Simulation summary

Q: What does HSE give for an O vacancy in the near-interface region of crystalline monoclinic HfO2(001) on amorphous SiO2 (a-SiO2 side, 0.6 Å from interface 1, local coordination 1 Hf + 1 Si) (remark: one site in one model; shallow levels aren't counted)?
A: The stable charge state (EF at VBM of monoclinic HfO2) is 2 e and the charge state of lowest formation energy, Fermi level at the CBM of monoclinic HfO2 is -1 e.